Calculated properties

r2SCAN+U predicts that CaMn6O12 [P-1] has a V/N of 13.6 Å3/atom.
r2SCAN meta-GGA gives Li2ZnSiS4 [Pc] an electronic part of the relative permittivity at the r²SCAN level of 4.38.
r2SCAN+rVV10 gives CsMn2Zn2Sb3 [P63/mmc] an E(lowest non-FM order) − E(FM) of -185 meV per magnetic atom.
r2SCAN+rVV10 gives NiAs-type AuSn a computed band-gap energy of 0.00 eV. Experimentally, AuSn (P63/mmc) has a band gap of 0 eV (B8_1, a metal, no gap).
HSEsol gives TlGe2Te3 [C2/m] a computed Eg^dir of 0.94 eV and a density of 6.26 g/cm³.
r2SCAN+U gives Na3Mn2SbO6 [C2/m] a magnetic moment of 0.00 μB per atom.
r2SCAN+U predicts that ilmenite CdSnO3 [R-3] has a density of 7.13 g/cm³ and an energy relative to the most stable decomposition products of 1 meV atom⁻¹. Experiment gives CdSnO3 (perovskite type, Pnma) a density of 7.615 g/cm³ (X-ray cell volume).
r2SCAN+rVV10 predicts that Co2(OH)F3 [P-3m1] has an E_f of -1.86 eV/atom.
r2SCAN meta-GGA gives Ag2RuOsO6 [Imma] a density of 7.69 g/cm³, a cohesion energy of 4.51 eV/atom and a density of states at the Fermi level of 0.206 per eV per atom.
r2SCAN+rVV10 predicts that Ta2TcSe6 [Cm] has a density of 8.08 g/cm³, an energy relative to the most stable decomposition products of -46 meV atom⁻¹, a cohesion energy of 5.26 eV/atom and a density of states at the Fermi level of 0.46 per eV per atom.
r2SCAN+rVV10 predicts that Ca5Sn3H [I4/mcm] has a V/N of 27.3 Å3/atom.
r2SCAN meta-GGA predicts that Sr4Mn3O8Cl2 [I4/mmm] has a density of 4.95 g/cm³, an energy relative to the most stable decomposition products of -4 meV atom⁻¹ and a cohesion energy of 5.16 eV/atom.
r2SCAN+rVV10 gives CsCuHgS2 [Cmme] a V/N of 26.6 Å3/atom.
HSE06 hybrid DFT predicts that beta-strontium bromide [Fm-3m] has a computed Eg^dir of 5.62 eV.
HSE06 hybrid DFT predicts that CsHgOBr [Cmcm] has a computed band-gap energy of 3.59 eV.
r2SCAN+rVV10 predicts that La3OsI3 [I4132] has an E_f of -1.21 eV/atom.